Calculated properties

With HSE06 hybrid DFT, we obtain for ScTi2As [Cmcm] (on the lattice of ScZr2As) a calculated band gap of 0.00 eV.